DFT results

With r²SCAN, we obtain for AsBrF₆Hg in P1 a r2SCAN gap without the coupling of 2.19 eV.

Calculations on Br₇Cs₃Sr₂ in I4/mmm with HSE yield a calculated band gap of 5.43 eV.